According to DFT (r2SCAN), W₀.₆₈Co₀.₁₂Zr₀.₀₈Si₀.₁₂ metallic glass (remark: a learned potential made the glass; this method failed its lab check) has a vibrational thermal conductivity at 300 K of 0.52 W/(m K).